Calculations on CuZn2AlTe4 [I-42m] with derived from AMSET without the carriers' screening of phonons (r2SCAN's bands fitted to HSE06's, with spin-orbit coupling), and from the phonons' Boltzmann equation (r2SCAN) yield a peak figure of merit with holes at 900 K for the lattice scaled from 300 K of 0.48.